DFT results

## MgHgS2 (space group Pmn21), on the lattice of MgHgSe2
SevenNet-l3i5 (machine-learned potential) results
minimum optical phonon frequency ω_min at the Γ point (imaginary modes negative): 23.62 cm^-1

## Ga₂AlN₂As (space group P3m1, #156)
DFT (r2SCAN) results
volume per atom: 14 Å^3/atom

## LiNbO₂ (space group P6₃/mmc, #194), under biaxial strain of +0.8% in the (112̄0) plane
DFT-PBEsol results
minimum optical phonon frequency ω_min at the Γ point (imaginary modes negative): 65.42 cm^-1
direction-averaged lattice contribution to the thermal conductivity at 300 K: 18.72 W/m-K
in-plane (⊥ c) lattice thermal conductivity at 300 K: 25.99 W/m-K
lattice thermal conductivity parallel to c (300 K): 4.169 W/m-K
mean phonon thermal conductivity κph at 300 K, excluding phonon-isotope scattering: 19.02 W/m-K

## PbSi₆C₇ (space group R3m, #160)
TASK results
hole effective mass (harmonic mean over directions): 0.620 m₀

## Ru₃RhSn₈ (space group P422, #89), under biaxial strain of +2% in the (100) plane
HSEsol+SOC results
volume per atom: 19 Å^3/atom

## Cd3Zn2Se3STe (space group Cm), +1% uniaxial strain along [010]
hybrid DFT (HSE06) results
remark: without LO-TO splitting
maximum zone-center phonon frequency (no LO-TO splitting): 294 cm^-1

## Ni₃SnN (space group Pm3̄m, #221), ε_biax = +3% in the (111) plane, all other strains zero
optB88-vdW results
average DOS within approximately ±0.2 eV of the Fermi level: 0.934 states/eV per atom
strain energy per atom: 24.04 meV/atom
mean in-plane stress σ∥ (positive = tensile): 9.036 GPa

## Mg5CdO6 (space group P2/m)
hybrid DFT (HSE06) results
calculated minimum direct band gap: 4.686 eV

## AgInSn₂ (space group P4/mmm, #123), [100]–[001] shear strain: +6.75%
DFT-PBEsol results
remark: doubtful
strain energy per atom: 2.032 meV/atom

## hexagonal diamond Sn (space group P63/mmc), -1.5% biaxial strain in the (0001) plane
WC results
minimum optical phonon frequency ω_min at the Γ point (imaginary modes negative): 26.91 cm^-1

## LiScAuAl (space group F4̄3m, #216)
MACE-MPA-0 (machine-learned potential) results
compression modulus: 87 GPa

## HfAu4 (space group I4/m), +1% uniaxial strain along [001], other dimensions held
DFT (r2SCAN) results
mean NN distance: 2.867 Å
d_min(Hf–first shell): 2.909 Å
maximum first-shell Hf–neighbour separation r_max: 2.959 Å